I elimination from SiI2N(C(CH3)(NCH(CH3)2))(CH(CH3)2)* on Ni/Si-terminated NiSi(010), lattice axes ordered b < a < c, yielding SiIN(C(CH3)(NCH(CH3)2))(CH(CH3)2)* + I* by rev-vdW-DF2 => Si-I distance in the transition state (breaking bond) 3.01 Å, magnitude of the transition state's imaginary frequency (rigid slab) 68 cm-1, net Bader charge on the adsorbate in the transition state -1.59 e, zero-point correction to the forward barrier -0.02 eV
the reaction SiBrI3* → SiBrI2* + I* on Si-terminated HfSi(210) (axes b < c < a) by rev-vdW-DF2 (remark: it probably has a faster way to split; a reactant or product has no intact minimum) => Si-I distance in the transition state (breaking bond) 3.30 Å, magnitude of the transition state's imaginary frequency (rigid slab) 17 cm-1, net Bader charge on the adsorbate in the transition state -1.40 e